## Al at the Σ13 (510)[001] STGB in fcc Cu, Cu-site substitution, d = 2.8 Å from the GB plane, GB area per solute 0.98 nm²
r2SCAN results
remark: this method missed its lab check
segregation energy from a substitutional site in bulk Cu (negative if bound): 0.00 eV